Simulation summary

| crystal | symmetry | functional | remark | result | experiment |
|---|---|---|---|---|---|
| β-TeO₃ | - | HSE06 | - | calculated least direct gap 2.95 eV | - |
| LiCaTiTaO₆ | P4₂/n | HSE06 | - | calculated least direct gap 4.03 eV; calculated band gap with spin-orbit coupling 4.01 eV | - |
| AlVO4 | P-1 | HSE06 | - | calculated least direct gap 4.78 eV | - |
| NaAl(CN2)2 | Pbcn | B3LYP | - | calculated least direct gap 5.33 eV; density 2.42 g/cm³; energy above competing phases 27 meV/atom | - |
| CaGa₂Si₂As₄ | R3̄m | r²SCAN+rVV10 | - | calculated least direct gap 0.47 eV | - |
| NdNbO₄ | P2/c | r²SCANh | 4f levels left out | calculated least direct gap 5.12 eV; calculated band gap with spin-orbit coupling 4.75 eV | - |
| SrCd3O4 | Cmmm | HSE06 | - | calculated least direct gap 1.43 eV; density 7.29 g/cm³; energy above competing phases 20 meV/atom | - |
| SrPbCu₄O₄ | P1̄ | r²SCAN+U | - | calculated least direct gap 2.11 eV; calculated band gap with spin-orbit coupling 1.88 eV | - |
| SrO₂ | Pna2₁ | HSE06 | - | calculated least direct gap 5.45 eV | - |
| GeSiTe₃ | P3̄ | HSE06 | - | calculated least direct gap 1.64 eV | - |
| MgGaAlO₄ | P4₁22 | HSE06 | - | calculated least direct gap 5.58 eV | - |
| Cs4Cu2Cd5S8 | C2 | HSE06 | - | calculated least direct gap 2.39 eV | - |
| Cs2TlSc(BO3)2 | P21 | r²SCAN | - | calculated least direct gap 3.54 eV | - |
| Ba₂LaLuAl₂O₈ | P2₁ | HSE06 | - | calculated least direct gap 6.13 eV | - |
| GePS | P222₁ | HSE06 | - | calculated least direct gap 2.69 eV | - |
| In7Sb3Te6 | C2 | HSE06 | - | calculated least direct gap 1.00 eV; density 5.58 g/cm³; energy above competing phases 16 meV/atom | - |
| AlZrO₂N | P6₃/mmc | HSE06 | - | calculated least direct gap 3.57 eV; calculated band gap with spin-orbit coupling 3.55 eV; density 5.08 g/cm³; energy above competing phases 199 meV/atom | - |
| CsZnScS₃ | Cmcm | HSE06 | - | calculated least direct gap 3.25 eV | - |
| Pd₃SnO₈ | P2₁/c | HSE06 | - | calculated least direct gap 1.95 eV | - |
| Li₂CuBN₂ | P4₂/mnm | HSE06 | - | calculated least direct gap 3.73 eV | - |
| AuOCl | R3̄ | r²SCAN | - | calculated least direct gap 1.44 eV | - |
| Li3TaSb8O16 | C222 | HSE06 | - | calculated least direct gap 3.11 eV | - |
| SnONH | P21/m | HSE06+D3 | - | calculated least direct gap 3.40 eV; density 5.62 g/cm³; energy above competing phases 58 meV/atom | - |
| Li₂CdGeS₄ | I4̄2m | HSE06 | - | calculated least direct gap 3.40 eV | Li2CdGeS4 (Pmn21): band gap 3.15 eV |